| Compound | Symmetry | System | Theory | Remark | Vacuum work function [eV] |
|---|---|---|---|---|---|
| hafnium zirconium nitride (HfZr<sub>2</sub>N<sub>3</sub>) | P-3m1 | (10-10) facet, 11.1 Å thick film | rev-vdW-DF2 | - | 4.11 |
| NiFe intermetallic | - | (001) film, ~9 Å slab cut parallel to {110} of the cubic parent structure, with Mn occupying the outermost Fe sites | DFT-PBE | - | 4.07 |
| zirconium ditelluride | P-3m1 | sheet, 1L | DFT (LDA) | - | 5.12 |
| ordered Ta<sub>0.5</sub>Nb<sub>0.5</sub>N | P-3m1 | (10-10) facet, 5.1 Å thick film | DFT-PBEsol | - | 4.02 |
| titanium vanadium silicide (TiVSi<sub>2</sub>) | Immm | (100) facet, 5.1 Å thick film | DFT-PBEsol | - | 4.16 |
| HfSn<sub>2</sub> intermetallic | - | (0001) film, ~13 Å thick, outermost Sn replaced by Si | DFT-PBE | - | 3.77 |
| Ge1 Si1 Ti1 | - | (010) film, ~9 Å thick, indexed on the ordered crystal's axes, outermost Ge replaced by Pd | DFT-PBEsol | - | 4.31 |
| lanthanum rhodium silicide (LaRhSi<sub>3</sub>) | I4mm | (100) facet, 4.2 Å thick film | rev-vdW-DF2 | - | 4.32 |
| Li<sub>5</sub>TlIn intermetallic | R3m | (11-20) facet, 9.1 Å thick film | DFT (r2SCAN) | - | 3.53 |
| ZrTaC2 | P4/mmm | (110) surface, 4.6 Å film | DFT-PBE | - | 3.08 |
| Hf1 S2 Se2 Sn1 | - | sheet | DFT (LDA) | doubtful | 6.38 |
| Ge2 Si4 W3 | Fmm2 | (100) facet, 9.2 Å thick film | DFT-PBEsol | - | 4.47 |